DFT results

r2SCAN+U predicts that rhombohedral Na3In3CrO8 (space group R-3m, rhombohedral) has a magnitude of the In quadrupole coupling constant of 159 MHz, a highest pure quadrupole resonance frequency of indium of 26.4 MHz, a Vzz(Cr) of 11.2 ×10²¹ V/m², a Cr-site field-gradient asymmetry parameter of 0.01, a magnitude of the Cr quadrupole coupling constant of 40.8 MHz and a highest pure quadrupole resonance frequency of chromium of 20.4 MHz.

DFT-r2SCAN gives monoclinic Zr2CoP (space group P2_1/m, monoclinic) a density of states at the Fermi level of 0.67 per eV per atom.

DFT-r2SCAN gives tetragonal Cs2KRuO4 (space group I-4, tetragonal) a formation enthalpy of -1.42 eV atom⁻¹.

r2SCAN+rVV10 predicts that cubic La3YO (space group Pm-3m, cubic) has a density of states at the Fermi level of 0.72 per eV per atom.